When H2 adsorbed on a full inhibitor layer of 3-hexyne (bound by hexyne → C6H9* + H*; 2.6 per nm²) on bare C54-TiSi2(001) (1.57 nm² cell) is calculated with r²SCAN+rVV10 (remark: the slab has a lower form), the shortest distance from the molecule's H to the surface's Ti is 1.93 Å, the elongation of the molecule's most stretched H-H bond on adsorption is 9 % and the net Bader charge of the adsorbed molecule is -0.14 e.
When H2 adsorbed on product state of O-H* + Ru(C<sub>6</sub>H<sub>6</sub>)(chd) → O-Ru(C<sub>6</sub>H<sub>6</sub>)(chd·H)* on a-TiO<sub>2</sub> at 4.1 OH nm⁻² (A = 1.46 nm² per cell) is calculated with r²SCAN+rVV10 (remark: one patch of a glass that a learned potential made), the shortest distance from the molecule's H to the surface's Ti is 3.41 Å and the net Bader charge of the adsorbed molecule is 0.00 e.
We ran r²SCAN+rVV10 on bis(ethylcyclopentadienyl)ruthenium adsorbed on a full inhibitor layer of butanethiol (bound by BuSH → C4H9S* + H*; 2.5 per nm²) on clean TiC(100) (A = 1.21 nm² per cell) and found that its shortest distance from the molecule's H to the surface's Ti is 2.92 Å, its height of the precursor's Ru above the undisturbed layer's top heavy atom is 0.1 Å and its net Bader charge of the adsorbed molecule is -0.05 e.